Computed values

| Compound | Space group | Case | Method | max. long-lived d moment (PM state) [μB] | Largest instantaneous d-shell magnetic moment [μB] |
|---|---|---|---|---|---|
| Mn3Ge | Pm-3n | on the lattice of Mo3Ge | PBEsol+DMFT | 3.243 | 3.475 |